crystal & case & method & remark & ¹⁷O C_Q [MHz] & electric-field-gradient (EFG) asymmetry η \\
\hline
amorphous InGaZnO4 of low density (5.24 g/cm³) & O atom (bonded to 2 In, 1 Ga and 1 Zn; 2.74 Å from the defect) at an O vacancy (charge +2; the missing O was bonded to 1 In, 1 Ga and 1 Zn; nearest metals In at 2.2 Å, Zn at 2.7 Å, Ga at 2.8 Å, Zn at 3.0 Å and Zn at 3.2 Å) & r2SCAN meta-GGA & such values missed their lab check; a learned potential made the glass & 3.40 & 0.42 \\